First-principles data

compound & system & method & remark & electronic adsorption energy ΔE$_{ads}$, exothermic negative [eV] \\
\hline
BCl$_3$ on amorphous SiO$_2$ bearing 2.1 nm⁻² –OSi(CH3)3 and 2.1 nm⁻² OH & 0.69 intact molecules per nm² & r2SCAN+rVV10 & not checked against measurements; distant slab atoms move, so it may depend on the cell's size; one small patch, and a learned potential made the glass; the surface is metastable, as it has a lower form; at best metastable, as a reacted form is lower in r2SCAN+rVV10 & -0.72 \\